First-principles data

PBEsol ΔSCF on r²SCAN+rVV10 geometries predicts that a C atom (in C12H34HfN4; bonded to 3 H and C; one of 4 alike) of reacted Hf(NEtMe)4 (turned into C12H34HfN4 (with H2 from the slab, on O)) on (101) face of alpha-cristobalite SiO$_{2}$ carrying 4.9 hydroxyls per square nanometre as single silanols (coverage 0.61 × 10¹⁴ cm⁻²) (remark: not checked against measurements; other products may be lower) has a shift in C 1s binding energy from that of C bonded to 3 H and another C in tetrakis(ethylmethylamino)hafnium vapour of 0.97 eV.

HSE06 ΔSCF on r²SCAN+rVV10 geometries gives a C atom (in C13H17Hf; bonded to 3 H and Hf) of the adsorbed product of the step O-H* + Hf(MeCp)2Me(OMe) → O-Hf(MeCp)2Me* + MeOH on hydroxylated monoclinic HfO$_{2}$ (-111) facet with 2.3 terminal OH and 2.3 μ-OH groups per nm² (coverage 0.76 × 10¹⁴ cm⁻²) (remark: not checked against measurements; the product may have lower forms) a core-level C 1s binding-energy shift (relative to C bonded to 3 H and Hf in gaseous Hf(MeCp)2Me(OMe)) of -0.10 eV.

PBEsol ΔSCF on r²SCAN+rVV10 geometries predicts that a C atom (in C2H6ClSi; bonded to 3 H and Si; one of 2 alike) of reacted SiMe2Cl2 (split into C2H6ClSi (on O and Ru) and Cl (on Ru)) on Ru(0001), with a quarter layer of O in hcp hollows (2×2) (coverage 0.99 per nm²) (remark: not checked against measurements; other products may be lower; the hole is probably overscreened in this small cell) has a core-level C 1s binding-energy shift (relative to C bonded to 3 H and Si in gaseous SiMe2Cl2, after adding the adsorbate-free surface's work function) of -0.82 eV.